Calculated properties

| formula | symmetry | system | theory | remark | result |
|---|---|---|---|---|---|
| entrance-channel complex of the gas-phase GeCl(OH)3 + H2O → Ge(OH)4 + HCl protolysis | - | multiplicity: singlet | ωB97X-D3(BJ) | - | entropy with respect to the infinitely separated reactants (298 K, 1 bar) -136.3 J/(mol K); q_Hirshfeld (first reactant fragment) -0.05 e |
| wurtzite gallium mononitride | - | vacancy–In defect pair (V_Ga–In_Ga), net spin moment: 2 μB for charge -1, 1 μB for charge -2, metastable defect configuration for charge -2 | HSE06 hybrid DFT | such energies were too low in their lab check | vertical optical emission energy, conduction band to defect, charge -1 before capture 0.77 eV; Franck-Condon photoionization energy for electron release from charge -2 1.86 eV; Eem for hole capture at q = -2 (vertical, if radiative) 1.35 eV; vertical absorption energy for exciting a valence band electron to the defect at charge -1 2.45 eV |
| reactant complex of the gas-phase abstraction Rh(MeCp)(chd) + O → Rh(cyclo[C(CH2)CHCHCHCH])(chd) + OH | - | triplet; chd: 1,3-cyclohexadiene | r²SCAN-D4//ωB97X-D3(BJ) | not checked against measurements | relative enthalpy at 298 K (vs. separated reactants) -229.6 kJ/mol |
| initially bare Ge(100), with buckled dimers (p(2×2)), then modified (added F: 12.5 per nm²) | - | recoil ejection of F from the surface, kick along the outward normal to the F atom, which has 1 F-Ge bond to the surface and is outermost, 1.28 nm² cell at 0 K | RPBE on r²SCAN geometries | the same calculation in r2SCAN missed its lab check on differences between elements' cohesive energies | single-point removal energy of neutral F with no geometry optimization 4.62 eV |
| Al on Ga's site with added H near the interface of amorphous Al2O3 on β-Ga2O3(-201) | - | 7.0 Å into the β-Ga2O3 from interface 1 | r2SCAN meta-GGA | one site in one model; its depth differs with its charge; not checked against measurements | binding energy (positive if bound) relative to interstitial H 4.3 Å into the β-Ga2O3 (Fermi level at the VBM of β-Ga2O3) 0.01 eV; binding energy (positive if bound) relative to interstitial H 4.3 Å into the β-Ga2O3 (Fermi level at mid-gap of β-Ga2O3) 0.01 eV; binding energy (positive if bound) relative to interstitial H 4.3 Å into the β-Ga2O3 (Fermi level at the CBM of β-Ga2O3) 0.01 eV |
| tetragonal hafnium(IV) silicate | #141 | Co-on-Hf substitution (Co_Hf), charge -1, spin 2, about C2v symmetry, nucleus: Hf with 8 O at 2.10 to 2.28 Å, 3.49 Å from the atom with the most spin, mean of 2 alike | DD-PBE0 on HSE06 geometries | - | spin density integrated over the atom's Voronoi cell 0.001 electrons |
| dried amorphous SiO2, with strained, exposed Si and 1.4 free OH per nm² | - | C atom (bonded to 3 H and Si; C-Si 1.84 Å) of intact adsorbed SiMe3(OEt), coverage 0.69 per nm² | r²SCAN ΔSCF on r²SCAN+rVV10 geometries | not checked against measurements; one small patch, and a learned potential made the glass; the surface is metastable, as it has a lower form | core-level C 1s binding-energy shift (relative to C bonded to 3 H and Si in gaseous SiMe3(OEt), 1.86 Å from its heavy neighbour) 0.18 eV; initial-state part of the C 1s shift (relative to C bonded to 3 H and Si in gaseous SiMe3(OEt), 1.86 Å from its heavy neighbour) 0.96 eV; final-state (screening) part of the C 1s shift (relative to C bonded to 3 H and Si in gaseous SiMe3(OEt), 1.86 Å from its heavy neighbour) -0.78 eV |
| H-free amorphous silicon oxycarbide with 9 at.% C (Si42C10O64 model) | - | reaction Si-C + CH3OH → Si-OCH3 + H-C of one molecule with one Si-C bond, at one 1.94 Å bond picked for a low transition state, with the attacked Si bonded to 3 O and 1 C, and the leaving C to 4 Si at angles of 106°, 110° and 114° to the bond, with the molecule beside it, before it reacts | r²SCAN+rVV10 | the glass is a bond-switching model | r(Si_attacked–C_leaving) 1.99 Å; Si···O separation of the attacked centre and the guest molecule's O 2.22 Å; internuclear distance r from the transferred H to the O of the attacking molecule 0.97 Å; leaving C–transferred H separation 3.19 Å |
| bare W(110) | - | ordered monolayer of the carboxylic acid C12H24O3 (R-COOH → RCOO* + ½ H2, R = 11-hydroxyundecyl), 4.72 molecules per nm², 1 per cell | BEEF-vdW on rev-vdW-DF2 geometries | this kind of calculation missed its lab check; such changes were mostly too negative; a carboxylate has bent over, and binds through its carbon too | work function change upon coating -0.49 eV |
| α-aluminum(III) oxide | - | Zr–Mg defect pair (Zr_Al–Mg_Al), charge 0, atom: Mg with 6 O at 1.90 to 2.13 Å, part of the defect | PBEsol ΔSCF on r²SCAN geometries | such values missed their lab check, which had only other elements; the frozen core may make Mg's shifts 10 to 20% too large | Mg 2p core-level shift with respect to Mg_Al in the -1 charge state 0.55 eV |
| bulk AlF3 | R-3c | etch reaction AlF3(s) + 2 Hacnac(g) → AlF(acnac)2(g) + 2 HF(g) (acnac = 4-iminopent-2-en-2-olate) | RPBE//r²SCAN+rVV10 | only r2SCAN+rVV10 has a lab check's verdict | overall ΔE per removed atom 1.51 eV |
| decomposition of chemisorbed or physisorbed CH2OH to surface-bound HCHO and H on Si/Ti-terminated Ti5Si3(0001) | - | - | optB88-vdW//rev-vdW-DF2 | the same calculation in rev-vdW-DF2 missed its lab check; the program warned about an electronic state | activation energy (Ea) relative to the adsorbed reactant state 0.60 eV |